## Heusler Co2MnGa (Fm-3m), Mo substituting for Co, 1 in 16
PBEsol results
remark: doubtful
substitution energy: 1.1 eV

## SrBiAs (strontium bismuth arsenide) (C2/c, no. 15), barium dopant on a strontium site (Ba_Sr), 1/10 substitution
rev-vdW-DF2 results
remark: doubtful: it includes the strain energy of another functional's geometry
substitution energy: -0.1 eV

## intermetallic Ti2NbSn (P42/mmc, no. 131), arsenic dopant on a tin site (As_Sn), 1/8 substitution
HSE06 results
substitution energy: -1.1 eV

## intermetallic ScZrRuCo (F-43m, no. 216), nickel dopant on a cobalt site (Ni_Co), 1/8 substitution
r2SCAN+rVV10 results
remark: doubtful: the cells may be in different spin or electronic states, so their differences needn't come from the stated change
substitution energy: -1.5 eV

## PbCdSeTe (R3m, no. 160), arsenic dopant on a tellurium site (As_Te), 1/7 substitution
PET-OMAD-S (machine-learned potential) results
substitution energy: 1.2 eV

## PdSi3P4 (I-42m), B substituting for Si (site 2 of 2), 1 in 12
PBEsol results
substitution energy: 0.5 eV

## intermetallic Ca2Ag4Zn3Al (C222, no. 21), lithium dopant on a zinc site (Li_Zn) (8-fold site), 1/9 substitution
r2SCAN results
substitution energy: 0.0 eV

## CsAgTeS3 (P21/c), Mg substituting for Ag, 1 in 4
PET-OMat-S (machine-learned potential) results
substitution energy: -2.0 eV

## TaWSSe3 (Cm), Br substituting for Se (site 1 of 6), 1 in 12
rev-vdW-DF2 results
remark: doubtful: it includes the strain energy of another functional's geometry
substitution energy: -0.7 eV

## Mg2NiCu (Fm-3m), Ir substituting for Cu, 1 in 8
MACE-MPA-0 (machine-learned potential) results
substitution energy: -0.7 eV

## LaAl3Si (lanthanum aluminum silicide) (I4mm, no. 107), germanium dopant on an aluminum site (Ge_Al) (5-fold site), 1/15 substitution
vdW-DF3-opt2 results
remark: doubtful: it includes the strain energy of another functional's geometry
substitution energy: -0.1 eV

## Tl2Au4S3 (Pmmn), Pb substituting for Au (site 2 of 2), 1 in 16
r2SCAN results
substitution energy: 0.9 eV